At the HSE06 on r2SCAN geometries level, an O atom (neighbours Ga at 1.87 Å (which has 5 O), Zn at 1.91 Å (4 O), In at 2.05 Å (5 O); 2.52 Å from the defect) at interstitial H (charge 0; as H on metal; nearest metals Zn at 1.8 Å, Ga at 2.7 Å, Zn at 2.8 Å, Ga at 3.1 Å and Ga at 3.2 Å) in amorphous InGaZnO₄ quenched at 3 K/ps (remark: a learned potential made the glass; this form is never the stable one in HSE06) shows a N_s↑ − N_s↓ in the atom's PAW sphere of 0.004 electrons and an α minus β p-electron population in the atom's PAW sphere of 0.049 electrons.